| compound | system | method | remark | result |
|---|---|---|---|---|
| the aqueous reaction H2O2 + SiH(OH)(SiH3)(OSiH3) → H2O + Si(OH)2(SiH3)(OSiH3) | undissociated molecules at 1 mol/L in pure water, no explicit solvent | ωB97M-V/SMD//B3LYP-D4 | checked against only a few measurements | reaction free energy at 25 °C -449.7 kJ mol⁻¹; electronic energy change of the reaction -465.9 kJ mol⁻¹ |
| amorphous oxide with a metal composition of In:Ga:Zn = 5:1:6 | O atom (of a hydroxyl; neighbours Zn at 2.09 Å (which has 5 O), In at 2.13 Å (6 O); H at 0.978 Å; 0.98 Å from the defect) at interstitial H (charge -1; as a hydroxyl; nearest metals In at 2.5 Å, In at 2.6 Å, Zn at 2.6 Å, Zn at 2.7 Å and In at 2.9 Å) | HSE06 on r2SCAN geometries | such values missed their lab check; a learned potential made the glass; it may ionize in a larger cell; metals trap two of the electrons, and in HSE06 such forms are almost never as stable as charge +1; includes a lasting rearrangement of the glass | ¹⁷O NMR quadrupolar coupling parameter C_Q 6.22 MHz; quadrupole asymmetry parameter η 0.55 |